Task: estimate the r²SCAN result for N on O's site in amorphous In-Ga-Zn oxide (In:Ga:Zn = 2:2:1) (charge 0, with N bonded to In at 2.07 Å, In at 2.08 Å, In at 2.13 Å) (remark: a learned potential made the glass).
Answer: Bader partial charge on that nitrogen -1.12 e

Task: estimate the ωB97M(2)//PBE0-D3(BJ) result for the gas-phase reaction Si(iPr)(OMe)3 → Si(OMe)3 + iPr.
Answer: bond dissociation enthalpy at 298 K 380.1 kJ mol⁻¹

Task: estimate the r2SCAN on r2SCAN+rVV10 geometries result for a Hf atom (in Cl3H2HfO2Y; bonded to O and 3 Cl) of the adsorbed product of the step Y-O-H* + HfCl4 → Y-O-HfCl3* + HCl (earlier: YCp3 binds at O-H and loses Cp as CpH, then H2O replaces the grafted group's Cp with OH, releasing CpH (twice)) on (101) surface of α-cristobalite SiO2 with a single-silanol density of 4.9 nm⁻² (coverage 0.61 per nm²) (remark: one OH had gained or lost an atom beforehand, which the equation doesn't show; the product may have lower forms).
Answer: Hf Bader charge (ground state) 2.35 e, final-state Bader charge of Hf, including the core-hole charge 2.40 e and Bader electron gain ΔN of the adsorbate in response to core ionization (overestimates the transferred charge) 0.11

Q: What does DD-RSH-CAM give for Ge-site Mo (Mo_Ge) in rutile GeO2 (P4_2/mnm) (remark: less sure for a partly filled d or f shell; the host's gap may be too wide)?
A: The (2+/+) double donor level above the valence band is 1.42 eV, the (2+/+) double donor level below the conduction band is 3.81 eV, the (+/0) donor level above the valence band is 3.08 eV, the (+/0) donor level below the conduction band is 2.15 eV, the (0/-) acceptor level above the valence band is 4.40 eV and the (0/-) acceptor level below the conduction band is 0.83 eV.

Q: What does ωB97M-V/SMD//B3LYP-D4 give for the aqueous cleavage of the Si-N bond of Si(NHSiH3)3-NH2 (a cluster model of silicon nitride) by water (helped by acetic acid) (3 further explicit waters, etchant at 1 mol/L, associative path) (remark: this method missed its lab check)?
A: The electronic energy of the post-reaction complex with respect to the separated reactants is -120.3 kJ mol⁻¹.

Q: What does B2GP-PLYP-D3(BJ)//ωB97X-D3(BJ) give for the loss of Cl⁻ from IrFCl on gas-phase electron attachment to leave neutral IrF (remark: not checked against measurements; includes a large, rough spin-orbit shift)?
A: The thermodynamic threshold (T = 0 K) is 0.55 eV.

Task: estimate the B3LYP-D4/C-PCM result for the aqueous cleavage of the Si-N bond of Si(NHSiH3)(OSiH3)(OH)-NHSiH3 (a cluster model of silicon oxynitride) by F⁻ (3 further explicit waters, etchant at 1 mol/L, associative path) (remark: this method missed its lab check; ωB97M-V's Si-N barriers are far below those from measured etch rates).
Answer: increase in Gibbs energy at 25 °C across the pair of points setting the barrier in ωB97M-V 82.4 kJ mol⁻¹

Q: What does PBEsol on r2SCAN geometries give for diffusion of interstitial Ru in HfN (Fm-3m) (remark: not checked against measurements)?
A: The true interstitial energy above the ground-state configuration on a host lattice site is 0.00 eV.

Task: estimate the ωB97X-D3(BJ) result for gaseous W(tBu)F5 (name: (tert-butyl)pentafluorotungsten).
Answer: ZPVE 3.677 eV

Q: What does ωB97M-V/SMD//B3LYP-D4 give for the wet-chemical oxidation of SiGe by aqueous H2O2 as modeled at the Si-Si bond of the SiH(GeH3)2-SiH3 cluster (3 further explicit waters, etchant at 1 mol/L, one-step oxidation) (remark: this method missed its lab check)?
A: The reactant complex (RC) electronic energy relative to infinitely separated reactants is -23.9 kJ mol⁻¹, the electronic energy of the transition state relative to the separated reactants (2 Si-O bonds form, Si-Si breaks, O-O breaks and 4 H transfers) is 74.8 kJ/mol and the electronic energy of the post-reaction complex with respect to the separated reactants is -517.6 kJ mol⁻¹.

Q: What does r²SCAN give for an O atom (bonded to 1 In, 1 Ga and 2 Zn; 3.78 Å from the defect) at an O vacancy holding one H (charge +1; as H on metal; the missing O was bonded to 2 In, 1 Ga and 1 Zn; nearest metals Zn at 2.1 Å, Ga at 2.2 Å, In at 2.6 Å, In at 2.7 Å and Ga at 3.3 Å) in amorphous InGaZnO4 of low density (4.75 g/cm³) (remark: such values missed their lab check; a learned potential made the glass)?
A: The ¹⁷O QCC (C_Q) is -2.81 MHz and the electric-field-gradient (EFG) asymmetry η is 0.26.

Q: What does harmonic transition-state theory on rev-vdW-DF2 give for breakdown of CHOH already adsorbed on Al/Ni-terminated NiAl(110) into CH* and OH* (remark: this method missed its lab check on barriers)?
A: The log10 of the forward rate constant in s⁻¹ at 200 °C is 11.1, the log10 of the forward rate constant in s⁻¹ at 300 °C is 11.5, the log10 of the forward rate constant in s⁻¹ at 400 °C is 11.8 and the log10 kb (s⁻¹ per site, unit coverages) at 300 °C is -0.3.

Task: estimate the r2SCAN on r2SCAN+rVV10 geometries result for paired Mg_Al and O_N substituents at the 180° DW on (10-10) in wz-AlN (the zigzag inversion boundary IDB*, charge 0, defect at (0.333, 0.667, 0) and (0.333, 0.667, -0.5) of the non-polar parent's cell, one defect per 93 Å² of wall) (remark: not checked against measurements).
Answer: defect–domain-wall binding energy (positive = attractive) -0.029 eV and magnitude of the energy change of the defect from one domain to the other 0.508 eV

Q: What does r2SCAN+rVV10 give for a 2-atom Mo cluster on TiN(111), with a full layer of O in the places of the next N (lowest heaped or upright form) (remark: an idealized termination)?
A: The shortest Mo-Mo bond length in the cluster is 1.99 Å, the shortest distance to a surface O atom is 2.23 Å, the total Bader charge of the cluster is 1.03 e, the Hirshfeld-partitioned net spin moment on the supported cluster is 1.6 μB and the adhesion energy relative to the free cluster frozen in its supported geometry (positive = bound) is 2.37 eV.

Q: What does RPBE give for the exchange of a solute Re atom with a neighboring Au vacancy in Au (Fm-3m) (2.92 Å jump with fractional vector 0, 0.5, 0.5) (remark: not checked against measurements; sensitive to the k-points; not relaxed in its magnetic state; may depend on the cell's size)?
A: The migration barrier is 1.03 eV.

Task: estimate the GGA-PBEsol result for La3Pd5Si (Imma) (r2SCAN structure, axes a < c < b).
Answer: ρλ along the a axis at constant λ 23.9 ×10⁻¹⁶ Ω m², b-axis ρ₀λ figure of merit in the constant-mean-free-path approximation 31.1 ×10⁻¹⁶ Ω m², ρ₀λ product along c (constant mean free path approximation) 28.4 ×10⁻¹⁶ Ω m² and ρλ (constant λ, from direction-averaged σ) 27.5 ×10⁻¹⁶ Ω m²

Task: estimate the GGA-PBEsol result for As on Si's site next to a vacancy of Si in C54 TiSi2 (Fddd) (in the lowest form on its migration path) (remark: a rival form or path lies close; not checked against measurements).
Answer: algebraically smallest eigenvalue of Pij, the elastic dipole tensor (positive if the crystal expands) -1.5 eV, median of the three elastic dipole tensor eigenvalues (positive when the crystal tends to expand) 0.2 eV and largest principal value of the elastic dipole tensor (positive for lattice expansion) 2.6 eV

Task: estimate the r2SCAN-D4//ωB97X-D3(BJ) result for gaseous PtHMe3 (name: hydridotrimethylplatinum) (remark: not checked against measurements).
Answer: vertical ionisation energy (VIE) 8.14 eV, adiabatic ionization energy 7.49 eV, VEA 0.47 eV, adiabatic EA 1.50 eV and anion vertical detachment energy 2.41 eV

Task: estimate the r2SCAN+rVV10 result for HfCl4 adsorbed on amorphous Al2O3 with 7.2 F per nm² (coverage 0.90 per nm², intact) (remark: one small patch, and a learned potential made the glass; the surface is metastable, as it has a lower form; at best metastable, as a reacted form is lower in r2SCAN+rVV10).
Answer: shortest bond length between an Hf atom of the adsorbate and an O atom of the surface 2.33 Å, shortest bond length between an Hf atom of the adsorbate and an F atom of the surface 2.20 Å and largest change in d(Hf–Cl) from the free to the adsorbed molecule 0.147 Å

Task: estimate the r²SCAN result for a free-standing (001) slab, 0.78 nm thick, of MoSi2 (I4/mmm) (6 atomic layers, both faces Si-terminated and cut 1.29 Å above the next Mo layer, with 9.7 N atoms/nm² adsorbed in an ordered layer on the top face) (remark: this method missed its lab check on elements' work functions).
Answer: WF (avg. of top and bottom faces) 4.59 eV

Task: estimate the rev-vdW-DF2 result for Co/Si-terminated CoSi(100) with adsorbed SiH2N(CH3)2.
Answer: net Bader charge of the adsorbate -0.09 e, ΔΦ (after minus before adsorption) at one adsorbate per 1.17 nm² -0.88 eV and maximum harmonic vibrational wavenumber of the adsorbate 3034 1/cm

Q: What does ωB97M-V/SMD//B3LYP-D4 give for the first transition state in the aqueous cleavage of the Si-O bond of Si(OH)2-O in the ring Si(OH)2O(Si(OH)2O) (a cluster model of strained SiO2) by water (helped by H3PO4) (3 further explicit waters, etchant at 1 mol/L, associative path; at this point: Si-O forms)?
A: The Si–O(leaving group) Wiberg bond index is 0.62, the intrinsic atomic orbital partial charge on the central silicon atom is 1.94 e, the intrinsic atomic orbital (IAO) charge of the departing oxygen is -1.02 e and the WBI of the forming Si–O bond is 0.05.

Q: What does HSE06 (partly with r2SCAN force constants) + T-matrix give for Te on C's site in C (Fd-3m) (charge +2) (remark: not checked against measurements; from a small supercell, whose images affect the defect strongly)?
A: The resonance frequency for phonon scattering is 6.6 THz.

Q: What does HSE06 on r2SCAN geometries give for an O atom (bonded to 2 In and 2 Zn; 3.41 Å from the defect) at interstitial H (charge -1; as H on metal; nearest metals In at 1.8 Å, In at 2.3 Å, Zn at 2.4 Å, Zn at 3.0 Å and Zn at 3.1 Å) in non-crystalline In–Ga–Zn oxide with [In]:[Ga]:[Zn] = 2:1:1 (remark: such values missed their lab check; a learned potential made the glass; usually not the lowest form at this charge)?
A: The ¹⁷O QCC (C_Q) is -2.83 MHz.

Task: estimate the B2GP-PLYP-D3(BJ)//ωB97X-D3(BJ) result for the gas-phase dissociative electron attachment e⁻ + TeCl(NH2) → TeCl⁻ + NH2 (remark: not checked against measurements).
Answer: thermodynamic threshold (T = 0 K) 0.05 eV

Q: What does a collision-limit estimate on PBE0-D3(BJ) give for the gas-phase reaction Al(NH2)(NMe2)2 → Al(NH2)(NMe2) + NMe2 (remark: not checked against measurements)?
A: The log10 of the upper-bound first-order rate constant (s⁻¹) in the high-pressure limit at 200 °C is -19.7, the log10 of the upper-bound first-order rate constant (s⁻¹) in the high-pressure limit at 300 °C is -12.8 and the log10 of the upper-bound first-order rate constant (s⁻¹) in the high-pressure limit at 400 °C is -7.9.

Task: estimate the PBEsol on rescaled r2SCAN geometries (VASP) result for As on C's site at the single Shockley stacking fault (3,1) on (0001) in SiC (P63mc) (4H polytype, Zhdanov numbers counted towards the Si face, charge +1, relative to its cubic site in the bulk on the polar fault's lower-energy side) (remark: not checked against measurements; uncertain by about 0.005 eV from the potential step across the fault).
Answer: relative energy of the site with local cubic stacking 0.9 Å from the fault midplane on the cation-face side 0.108 eV, relative defect energy ΔE at a cubic (k) site 1.6 Å from the fault mid-plane towards the anion-polar face 0.012 eV and segregation energy E_seg (negative if favourable) in locally hexagonal stacking, 4.1 Å from the fault centre on the anion-face side 0.012 eV

Task: estimate the ωB97M-V//ωB97X-D3(BJ) result for gaseous Zn(allyl) (name: (allyl)zinc).
Answer: ΔE for cation relaxation from the neutral equilibrium structure -0.09 eV and ΔE for anion relaxation from the neutral equilibrium structure -0.10 eV

Task: estimate the rev-vdW-DF2 result for CH2C(CH2)N on Si-terminated TaSi2(10-12).
Answer: closest C(ads)–Si(surf) contact 1.94 Å, closest N(ads)–Si(surf) contact 1.84 Å, closest N(ads)–Ta(surf) contact 2.32 Å, longest C–H bond in the adsorbed species 1.10 Å, longest carbon-carbon bond length in the adsorbate 1.50 Å and d(C–N) in the adsorbate 1.45 Å

Q: What does PBE0-D3(BJ)//ωB97X-D3(BJ) give for the gas-phase dissociative electron attachment e⁻ + RuMe2 → RuMe⁻ + CH3 (remark: not checked against measurements)?
A: The thermodynamic threshold (T = 0 K) is 1.64 eV.

Task: estimate the r2SCAN molecular dynamics result for one impact of a neutral 6.8 eV Xe atom on bare Pt(111) (incident at 45° from the normal, on a line that passes 1.84 Å from Pt at the top and 1.91 Å from Pt at the top, slab at 0 K) (remark: one trajectory, not a mean).
Answer: E_kin of the remaining atoms at the final time step (430 fs) 0.84 eV, increase in potential energy at the end of the 430 fs run 1.14 eV and accumulated damping loss E_damp to the surrounding solid at the last time step (t = 430 fs) 0.80 eV

Task: estimate the CCSD(T)//ωB97X-D3(BJ) result for gas-phase negative ion formation via e⁻ + VOF2 → VOF⁻ + F (remark: not checked against measurements; some of this molecule's thresholds have a large triples correction).
Answer: thermodynamic threshold (T = 0 K) 4.22 eV